Calculated properties

Q: What does r2SCAN meta-GGA give for an O atom (bonded to 2 In and 1 Ga; 2.70 Å from the defect) at an O vacancy holding two H (charge +2; as one H on metal and a hydroxyl; the missing O was bonded to 1 In and 2 Ga; nearest metals Ga at 1.8 Å, In at 2.1 Å, Ga at 2.2 Å, In at 3.3 Å and Ga at 3.6 Å) in indium gallium oxide (amorphous, 1 In per 2 Ga) (remark: such values missed their lab check; a learned potential made the glass; the structure isn't a minimum in HSE06)?
A: The quadrupole coupling C_Q of ¹⁷O is 4.81 MHz and the field-gradient asymmetry η is 0.35.

Task: estimate the B2GP-PLYP-D3(BJ)//ωB97X-D3(BJ) result for dissociative electron capture by gaseous CoI2 to give CoI + I⁻ (remark: not checked against measurements).
Answer: thermochemical threshold energy at 0 K -0.31 eV

Q: What does ωB97M-V//ωB97X-D3(BJ) give for the gas-phase dissociative electron attachment e⁻ + Mo(iPrCp)2 → Mo(iPrCp)⁻ + iPrCp (remark: not checked against measurements)?
A: The thermochemical threshold energy at 0 K is 4.62 eV.

Q: What does optB88-vdW//rev-vdW-DF2 give for the reaction Ir(Cp)* + H* → Ir* + CpH* on Ir(211) (remark: the same calculation in rev-vdW-DF2 missed its lab check; the saddle is mainly another motion than the bond's breaking)?
A: The activation barrier from the separately adsorbed reactants is 1.50 eV.

Task: estimate the HSE06 (partly with r2SCAN force constants) + T-matrix and Boltzmann transport result for the point defect W_In in ZnInGaO4 (space group R3m) (ordered model, charge +3, no free-carrier scattering, 1e20 defects/cm³, averaged over directions) (remark: the same calculation in r2SCAN missed its lab check on dopants that give free carriers; the defect's scattering is probably a little low; the change in the bonds probably reaches beyond the atoms calculated; the real, disordered material conducts heat much less well; probably a little high, from the phonon mesh).
Answer: reduction of the lattice thermal conductivity at 300 K 38 % and added thermal resistivity at 300 K 24 m K/kW

Q: What does r2SCAN+rVV10 give for the polar Pca2₁ phase of ZrO2 with 3.12 cat.% Mg and compensating vacancies on 1.56% of O sites ((111) film at -2% biaxial strain, one quasi-random Zr31MgO63 cell, uniform polarization reversal with the polar and spacer layers swapping roles)?
A: The mean travel of the anions relative to the cations is 0.573 Å and the effective charge of an anion over its travel is -1.97 e.

Q: What does r2SCAN+rVV10 give for Ge-doped monoclinic (P21/c) ZrO2 with 6.25% of the cation sites substituted, the dopants filling adjacent cation planes in turn, normal to the polar phase's c axis (stress-free, Zr30Ge2O64 cell)?
A: The effective coordination number of Ge is 5.6, the mean bond length of Ge is 1.919 Å, the effective coordination number of Zr is 6.5, the mean bond length of Zr is 2.133 Å, the effective coordination number of O is 3.3 and the mean bond length of O is 2.118 Å.

Q: What does ωB97M-V/SMD//B3LYP-D4 give for the first transition state in the aqueous cleavage of the Si-Si bond of SiH2(SiH3)-SiH3 (a cluster model of silicon) by water (helped by ethylenediamine) (3 further explicit waters, etchant at 1 mol/L, associative path; at this point: Si-O forms and H transfer)?
A: The Si-Si Wiberg bond order (bond to the leaving group) is 1, the intrinsic atomic orbital charge on the central Si is 0.27 e, the intrinsic atomic orbital charge on the leaving Si is 0.38 e and the Si-O Wiberg bond order (forming bond) is 0.14.